Simulation summary

(Zn, Si)-codoped w-Al0.75Sc0.25N with Zn on 4.17% and Si on 4.17% of cation sites (0 GPa, one Al32Sc12Si2Zn2N48 quasirandom supercell, lowest of the unconstrained ferroelectric switching paths found, 48 formula units) was studied in HSE06 on r²SCAN+rVV10 geometries, where its calculated electronic band gap (at the transition state) equals 3.7 eV.

antipolar orthorhombic (Pbca) ZrO2 with S on 6.25% of the anion sites (fully relaxed Zr32O60S4 supercell) was studied in HSE06 on r²SCAN+rVV10 geometries (remark: not checked against measurements), where its calculated electronic band gap (counting any defect levels) equals 3.6 eV.

Within DFT (PBEsol), Hf0.5Zr0.5O2 + 3.12 at.% Zn (cation basis), orthorhombic Pbca, antipolar, with 1.56% of O sites empty to balance the dopant charge (film constrained in plane to the (001) net of the polar phase, biaxially strained by -2%, own lowest-energy orientation, alloy modeled by one Zr16Hf15ZnO63 SQS) (remark: not checked against measurements) is found to have a calculated electronic band gap (counting any defect levels) of 3.7 eV.

CaTiO3 (perovskite, 8 f.u. cell, 4 Sr in place of Ca, 4 Hf in place of Ti) (single quasirandom supercell with P1 symmetry at zero stress) was studied in DFT (PBEsol) (remark: not checked against measurements), where its calculated electronic band gap equals 2.7 eV.

RP Ba4Hf3O10 ((001)-oriented film, biaxial strain -2%, space group Cmce (No. 64)) was studied in DD-PBE0 on r²SCAN+rVV10 geometries (remark: not checked against measurements), where its calculated electronic band gap equals 5.7 eV.

Within HSE06 on r²SCAN+rVV10 geometries, (Ga, Lu)-codoped w-AlN with Ga on 4.17% and Lu on 4.17% of cation sites (0 GPa, one Al44Ga2Lu2N48 quasirandom supercell, lowest of the unconstrained ferroelectric switching paths found, 48 formula units) is found to have a calculated electronic band gap (at the transition state) of 4.8 eV.

Hf0.5Zr0.5O2 + 3.12 at.% Ba (cation basis), orthorhombic Pbca, antipolar, with 1.56% of O sites empty to balance the dopant charge (film constrained in plane to the (111) net of the polar phase, biaxially strained by -3%, own lowest-energy orientation, alloy modeled by one Zr16Hf15BaO63 SQS) was studied in HSE06 on r²SCAN+rVV10 geometries (remark: not checked against measurements), where its calculated electronic band gap (counting any defect levels) equals 5.5 eV.

Ti:Hf0.5Zr0.5O2 in the antipolar Pbca phase, 12.5 cation% Ti (film constrained in plane to the (111) net of the polar phase, biaxially strained by 0%, own lowest-energy orientation, alloy modeled by one Hf14Zr14Ti4O64 SQS) was studied in HSE06 on r²SCAN+rVV10 geometries (remark: not checked against measurements), where its calculated electronic band gap (counting any defect levels) equals 4.6 eV.

Within rev-vdW-DF2 with spin-orbit coupling, a bilayer of GaSe-type GaInS2 (S-In-Ga-S from the bottom) on ZrS2 in AbC AccA stacking (site letters run upward, cations lowercase and anions uppercase, layers constrained to equal in-plane lattice constants) (remark: not checked against measurements) is found to have a calculated electronic band gap of 1.1 eV.

polar orthorhombic (Pca21) HfO2 with Y on 6.25% of the cation sites and H on 3.12% of the anion sites (cell and ions relaxed to zero stress, single Hf30Y2O62H2 SQS cell) was studied in HSE06 hybrid DFT (remark: not checked against measurements), where its calculated electronic band gap (counting any defect levels) equals 6.0 eV.

antipolar o-ZrO2 (Pbca) with uncompensated V_O on 3.12% of O sites (clamping: polar-phase (001) plane at +2% biaxial strain, orientation: lowest in energy for this phase, cell: Zr32O62) was studied in r2SCAN meta-GGA (remark: not checked against measurements), where its calculated electronic band gap (counting any defect levels) equals 1.2 eV.

the antipolar Pbca phase of Hf0.5Zr0.5O2 with La and P substituted on 3.12% and 3.12% of the cation sites, respectively (cell and ions relaxed to zero stress, single Hf15Zr15LaPO64 SQS cell) was studied in r²SCAN+rVV10 (remark: not checked against measurements), where its calculated electronic band gap (counting any defect levels) equals 4.2 eV.

Within DFT-LDA, HfO2 + 6.25 at.% Ho (cation basis), orthorhombic Pbca, antipolar, with 1.56% of O sites empty to balance the dopant charge (cell and ions relaxed to zero stress, single Hf30Ho2O63 SQS cell) (remark: not checked against measurements; 4f levels left out) is found to have a calculated electronic band gap (counting any defect levels) of 3.9 eV.

wurtzite AlN with 25% Dy on the cation sublattice (stress-free, single Al36Dy12N48 special quasirandom structure, collective polarization reversal through the hexagonal-BN-like intermediate) was studied in HSE06 on r²SCAN+rVV10 geometries (remark: 4f levels left out), where its calculated electronic band gap (at the transition state) equals 2.6 eV.

Within DFT (PBEsol), antipolar orthorhombic (Pbca) HfO2 with Al on 3.12% of the cation sites and P on 3.12% of the cation sites (stress-free, one quasi-random Hf30AlPO64 cell) (remark: not checked against measurements) is found to have a calculated electronic band gap (counting any defect levels) of 4.0 eV.

Within r²SCAN+rVV10, (Sc, H)-codoped Pbcn HfO2 with 6.25% of the cations replaced by Sc and 3.12% of the anions by H (cell and ions relaxed to zero stress, single Hf30Sc2O62H2 SQS cell) (remark: not checked against measurements) is found to have a calculated electronic band gap (counting any defect levels) of 5.2 eV.

Within HSE06 on r²SCAN+rVV10 geometries, (Be, Si)-codoped w-AlN with Be on 4.17% and Si on 4.17% of cation sites (stress-free, single Al44Be2Si2N48 special quasirandom structure, collective polarization reversal through the hexagonal-BN-like intermediate) is found to have a calculated electronic band gap (at the transition state) of 4.6 eV.

Within HSE06 on r²SCAN+rVV10 geometries, perovskite BaZrO3 with 6 Hf for Zr in 8 formula units (one quasi-random cell, stress-free, space group P4/mmm) (remark: not checked against measurements) is found to have a calculated electronic band gap of 5.0 eV.

rock salt AlN with Li on 12.5% of the cation sites and P on 12.5% of the cation sites (stress-free, one quasi-random Al36Li6P6N48 cell) was studied in HSE06 on r²SCAN+rVV10 geometries (remark: this method missed its lab check), where its calculated electronic band gap (counting any defect levels) equals 3.1 eV.

Within HSE06 on r²SCAN+rVV10 geometries, polar orthorhombic HfO2 (space group 29) with cation-site Sr at 6.25% and compensating O vacancies on 3.12% of the O sublattice ((111)-oriented film at -2% epitaxial strain, biaxial, one Hf30Sr2O62 special quasirandom structure, uniform switching in which polar layers become spacers and vice versa) is found to have a calculated electronic band gap (at the transition state) of 5.4 eV.

an SnS-type monolayer of SnGeTe2 (Ge and Te above, Sn and Te below) (relaxed from a polar start) was studied in PBEsol with spin-orbit coupling (remark: not checked against measurements), where its calculated electronic band gap equals 0.6 eV.

the nonpolar orthorhombic Pbcn polymorph of HfO2 at cation fractions of 6.25% Ba and 12.5% Nb (cell and ions relaxed to zero stress, single Hf26Nb4Ba2O64 SQS cell) was studied in HSE06 on r²SCAN+rVV10 geometries (remark: not checked against measurements), where its calculated electronic band gap (counting any defect levels) equals 4.5 eV.

Within HSE06 on r²SCAN+rVV10 geometries, (Zn, Sn)-codoped w-GaN with Zn on 25% and Sn on 25% of cation sites (stress-free, single Ga24Zn12Sn12N48 special quasirandom structure, collective polarization reversal through the hexagonal-BN-like intermediate) is found to have a calculated electronic band gap (at the transition state) of 1.1 eV.

Within DFT-LDA, polar orthorhombic Hf0.5Zr0.5O2 (space group 29) with cation-site Sc at 12.5% and compensating O vacancies on 3.12% of the O sublattice (film constrained in plane to the (111) net of the polar phase, biaxially strained by 0%, own lowest-energy orientation, alloy modeled by one Hf14Zr14Sc4O62 SQS) (remark: not checked against measurements) is found to have a calculated electronic band gap (counting any defect levels) of 3.7 eV.

layered hexagonal (held flat) GaN with Li on 8.33% of the cation sites and Hf on 16.7% of the cation sites (stress-free, one quasi-random Ga36Hf8Li4N48 cell) was studied in DFT-LDA (remark: the same calculation in HSE06 missed its lab check), where its calculated electronic band gap (counting any defect levels) equals 1.1 eV.

Within HSE06 on r²SCAN+rVV10 geometries, tetragonal P42/nmc ZrO2 co-doped with V on 12.5% of cation sites and N on 6.25% of anion sites (cell and ions relaxed to zero stress, single Zr28V4O60N4 SQS cell) (remark: not checked against measurements; the tetragonal cell is distorted, and is tetragonal only on average) is found to have a calculated electronic band gap (counting any defect levels) of 3.6 eV.

Within r²SCAN+rVV10, vacancy-compensated Sn-doped rocksalt Zn0.67Mg0.33O (Sn on 4.17% and vacancies on 4.17% of all cation sites) (cell and ions relaxed to zero stress, single Zn28Mg16Sn2O48 SQS cell) (remark: the same calculation in HSE06 missed its lab check) is found to have a calculated electronic band gap (counting any defect levels) of 2.3 eV.